Simulation summary

When conduction-band electrons in tetradymite-type Sb₂Te₂Se is calculated with HSE06 + spin-orbit coupling, the (PF/τ)_max (300 K) is 3.7 ×10¹⁰ W/(m K² s), the (PF/τ)_max (600 K) is 21 ×10¹⁰ W/(m K² s) and the (PF/τ)_max (900 K) is 50 ×10¹⁰ W/(m K² s).
When HgGaSeBr (No. 156) is calculated with r2SCAN+rVV10, the electric field gradient (EFG) V_zz at mercury nuclei is 0.88 ×10²¹ V/m², the electric field gradient asymmetry η at the mercury nucleus is 0.00, the modulus of the mercury nuclear quadrupole coupling e²Qq/h is 8.19 MHz and the highest nuclear quadrupole resonance frequency of mercury is 4.09 MHz.
We ran r2SCAN + spin-orbit coupling on Ba3Fe(BO3)3 (R-3) and found that its magnetocrystalline anisotropy coefficient is -0.0083 MJ/m³ and its anisotropy energy E_ani is -0.011 meV per magnetic atom.
When YMnIrSi2 (I-4m2) is calculated with r2SCAN + spin-orbit coupling, the Mn orbital moment for magnetization along the b axis is 0.057 μB and the m_orb(Mn) for M ∥ [1 0 −0.06] is 0.065 μB.
When recoil-free γ-ray resonance absorption by gold-197 in TaPd₈Au₂ intermetallic (No. 12) is calculated with r2SCAN, the gold quadrupole splitting Δ is 0.21 mm/s, the electric field gradient (EFG) V_zz at gold nuclei is 1.70 ×10²¹ V/m² and the electric field gradient asymmetry η at the gold nucleus is 0.98.
When Cu₂MgGeTe₄ (No. 121) is calculated with GW (G0W0 from r2SCAN), the calculated band gap is 0.92 eV.
When BP (111)B (F4̄3m) with a CeO₂ (111) (Fm3̄m) overlayer is calculated with r2SCAN+rVV10, the work of separation W_sep is 1.05 J/m², the d_min (film–substrate) is 1.33 Å and the interface dipole potential is -0.86 eV.
When positive charge carriers (holes) in Bi₂Ge₂Te₅ (No. 160) is calculated with HSE06 + spin-orbit coupling, the absolute Seebeck coefficient S(T = 600 K) at doping level N = 1e+18 cm⁻³ is 7 μV/K.
When the 197Au Mössbauer spectrum of V2NiAu (P4/mmm) is calculated with r2SCAN, the gold quadrupole splitting Δ is -1.21 mm/s, the electric field gradient (EFG) V_zz at gold nuclei is -11.4 ×10²¹ V/m² and the electric field gradient asymmetry η at the gold nucleus is 0.00.
We ran HSE06 on a N-on-Al antisite defect in wurtzite aluminium nitride (No. 186) and found that its charge-state transition level (-4/-3) referenced to the VBM is 5.27 eV and its charge-state transition level (-4/-3) under the CBM is 0.33 eV.
When the 193Ir Mössbauer spectrum of Ba3IrO7 (P4/mbm) is calculated with r2SCAN, the iridium quadrupole splitting Δ is 3.15 mm/s, the electric field gradient (EFG) V_zz at iridium nuclei is 20.3 ×10²¹ V/m² and the electric field gradient asymmetry η at the iridium nucleus is 0.18.
When Zr on Sc's site in ScGa3N4 (Cm) (in the growth that favours it most) is calculated with r2SCAN with HSE06 band edges (remark: further charges may be stable), the defect formation energy E^f for a mid-gap Fermi level is -0.29 eV.